First-principles data

ordered Cd0.8Zn0.2O (I4) by DFT (r2SCAN) → spontaneous polarisation 8.1 μC/cm², upper limit of the energy barrier to polarisation reversal 0.3 meV/atom, upper limit on the depth of the polar energy well 0.3 meV/atom, upper bound on the theoretical polarization switching field 0.9 MV/cm, energy difference ΔE (non-polar reference minus polar structure) 0.3 meV/atom
Bi4V2O11 (Cm) by DFT (r2SCAN) → spontaneous polarisation 69.2 μC/cm², upper limit of the energy barrier to polarisation reversal 52.8 meV/atom, upper limit on the depth of the polar energy well 52.8 meV/atom, upper bound on the theoretical polarization switching field 13.4 MV/cm, energy difference ΔE (non-polar reference minus polar structure) 52.8 meV/atom
Ga-1212 (Sr2PrCu2GaO7) by DFT (r2SCAN) (remark: 4f levels left out) → spontaneous polarisation 23.3 μC/cm², upper limit of the energy barrier to polarisation reversal 45.3 meV/atom, upper limit on the depth of the polar energy well 45.3 meV/atom, upper bound on the theoretical polarization switching field 36.2 MV/cm, energy difference ΔE (non-polar reference minus polar structure) 45.3 meV/atom
MgZn2WO6 (R3) by DFT (r2SCAN) → spontaneous polarisation 57.1 μC/cm², upper limit of the energy barrier to polarisation reversal 9.3 meV/atom, upper limit on the depth of the polar energy well 9.3 meV/atom, upper bound on the theoretical polarization switching field 3.8 MV/cm, energy difference ΔE (non-polar reference minus polar structure) 9.3 meV/atom